Simulation summary

Calculations on Mg on Sn's site in rutile SnO2 (space group P42/mnm) (charge -2, no free-carrier scattering, 1e20 defects/cm³, averaged over directions) with HSE06 (partly with r2SCAN force constants) + T-matrix and Boltzmann transport (remark: the same calculation in r2SCAN missed its lab check on dopants that give free carriers; the defect's scattering is probably a little low) yield a κ_L at 200 K of 58.0 W/m-K, a κ_L at 400 K of 28.4 W/m-K and a κ_L at 600 K of 18.8 W/m-K.